DFT results

Compound; Case; Method; Remark; Result
the reaction CH2NH* → CH2* + NH* on Ir(111); -; r2SCAN+rVV10//rev-vdW-DF2; the same calculation in rev-vdW-DF2 missed its lab check; "activation energy from the adsorbed reactant 1.48 eV; transition-state energy relative to the gas-phase reactant -0.70 eV"
CHNC(CH3)NC(ads) → CNC(CH3)NC(ads) + H(ads) on CoSi(100) with mixed Co/Si termination; -; RPBE//rev-vdW-DF2; -; activation energy from the adsorbed reactant 0.52 eV
the reaction BHN(CH3)2* → BN(CH3)2* + H* on Mo(321); -; rev-vdW-DF2; this method missed its lab check; activation energy from the adsorbed reactant 0.15 eV
the reaction Ru(OH)F4* → RuOF4* + H* on Ru(0001); -; optB88-vdW//rev-vdW-DF2; the same calculation in rev-vdW-DF2 missed its lab check; activation energy from the adsorbed reactant 0.97 eV
the reaction AlH2F* → AlH2* + F* on Al-terminated Al3Ta(110); -; optB88-vdW//rev-vdW-DF2; "the same calculation in rev-vdW-DF2 missed its lab check; the top lies below the separated reactants or products"; "activation energy from the adsorbed reactant 0.63 eV; transition-state energy relative to the gas-phase reactant -1.37 eV"
formation of 2 H* from H2* on the Si-terminated (112) facet of tetragonal MoSi2 initially covered by 9.7 H adatoms per nm²; surface cell area 1.24 nm²; rev-vdW-DF2; "this method missed its lab check on clean surfaces' barriers; the barrier may be too high, as the path starts above the reactants' lowest state; the surface itself rearranges; the layer rearranges into a higher form than its reference, and a lower one may exist; DFT didn't follow the whole path"; "activation energy from the adsorbed reactant 1.35 eV; transition-state energy relative to the gas-phase reactant 1.27 eV"
reaction CO2* → CO* + O* on Al/Ni-terminated NiAl(110) precovered with 8.5 CO per nm²; surface cell area 0.94 nm²; r2SCAN+rVV10//rev-vdW-DF2; "the same calculation in rev-vdW-DF2 missed its lab check on clean surfaces' barriers; the surface itself rearranges"; "activation energy from the adsorbed reactant 0.90 eV; activation barrier for the back reaction starting from separately adsorbed products 1.34 eV; transition-state energy relative to the gas-phase reactant 0.66 eV"
SiI2* → SiI* + I* step on the Si-terminated IrSi(011) slab (axes b < a < c); -; RPBE//rev-vdW-DF2; -; "activation energy from the adsorbed reactant 0.20 eV; transition-state energy relative to the gas-phase reactant -2.16 eV"